DFT results

1. NdGd$_{3}$Ge$_{4}$O$_{14}$ in R-3m: r2SCAN, with HSE06's ε∞ wavenumber of the highest vibrational mode at the Brillouin zone center with TO–LO splitting 716 cm⁻¹
2. Ru<sub>2</sub>SrO<sub>6</sub> in P-31m, no. 162: r2SCAN, with HSE06's ε∞ wavenumber of the highest vibrational mode at the Brillouin zone center with TO–LO splitting 709 cm⁻¹, maximum principal refractive index n<sub>max</sub> 2.80